LDA gives an α-In2Se3-type monolayer of Ga2S2Se (S-Ga-S-Ga-Se from the bottom) (the polar form is the one with its fourfold metal below, in a form with sixfold metals and the middle anion centred (AbCaB), on its own relaxed lattice) (remark: not checked against measurements) a relative energy with respect to the polar structure of 342.66 meV per 5-atom cell.

r²SCAN predicts that an α-In2Se3-type monolayer of In2SSe2 (S-In-Se-In-Se from the bottom) (the polar form is the one with its fourfold metal below, in a form with sixfold metals and the middle anion centred (AbCaB), on its own relaxed lattice) (remark: not checked against measurements) has a relative energy with respect to the polar structure of 48.02 meV per 5-atom cell.

r²SCAN+rVV10 gives a monolayer of AlGaTe₃ adopting the α-In₂Se₃ structure, layer sequence Te–Ga–Te–Al–Te from top to bottom (the polar form is the one with its fourfold metal below, in a form with one fourfold metal, as in the reversed form, but sheared, on its own relaxed lattice) (remark: not checked against measurements; the gap closes away from the polar form, so it's sensitive to the k-mesh; the polar form is unstable) a relative energy with respect to the polar structure of -245.75 meV per 5-atom cell.

r²SCAN predicts that a single quintuple layer of Ga₂SeTe₂ in the α-In₂Se₃ type with Se-Ga-Te-Ga-Te atomic sheets from the bottom (the polar form is the one with its fourfold metal below, in a form with one fourfold metal, as in the polar form, but sheared, on its own relaxed lattice) (remark: not checked against measurements; rough, as the gap is nearly or fully closed; the gap closes away from the polar form, so it's sensitive to the k-mesh; the polar form is unstable) has a relative energy with respect to the polar structure of -12.92 meV per 5-atom cell.

r²SCAN predicts that AlInS₂Se monolayer (α-In₂Se₃ type, S-Al-Se-In-S bottom to top) (the polar form is the one with its fourfold metal below, in a form with sixfold metals and the middle anion centred (AbCaB), on its own relaxed lattice) (remark: not checked against measurements) has a relative energy with respect to the polar structure of 136.77 meV per 5-atom cell.

r²SCAN+rVV10 predicts that α-In₂Se₃-type Al₂SeTe₂ QL, atomic order Te-Al-Se-Al-Te (bottom first) (in a form with both metals fourfold, on its own relaxed lattice) (remark: not checked against measurements) has a relative energy with respect to the polar structure of 81.16 meV per 5-atom cell.

LDA gives an α-In2Se3-type monolayer of In2Se3 (at -1% biaxial strain, in a form with sixfold metals and the middle anion off-centre, on the polar form's lattice) (remark: not checked against measurements) a relative energy with respect to the polar structure of -44.06 meV per 5-atom cell.

r²SCAN predicts that AlInSeTe₂ monolayer (α-In₂Se₃ type, Te-Al-Se-In-Te bottom to top) (the polar form is the one with its fourfold metal below, in the reversed form with its fourfold metal above, on the polar form's lattice) (remark: not checked against measurements) has a relative energy with respect to the polar structure of 305.10 meV per 5-atom cell and a change in electrostatic potential from the vacuum below to the vacuum above of 1.302 V.

PBEsol gives an In₂Te₃ monolayer (α-In₂Se₃ prototype) (in a form that is polar, but stacked as AbBaC, on its own relaxed lattice) (remark: not checked against measurements; the gap closes away from the polar form, so it's sensitive to the k-mesh) a relative energy with respect to the polar structure of 14.14 meV per 5-atom cell.

HSE06 on r²SCAN+rVV10 geometries predicts that a single quintuple layer of Ga₂SSe₂ in the α-In₂Se₃ type with S-Ga-Se-Ga-Se atomic sheets from the bottom (the polar form is the one with its fourfold metal below, in the reversed form with its fourfold metal above, on the polar form's lattice) (remark: not checked against measurements) has a relative energy with respect to the polar structure of 34.80 meV per 5-atom cell and a change in electrostatic potential from the vacuum below to the vacuum above of 1.638 V.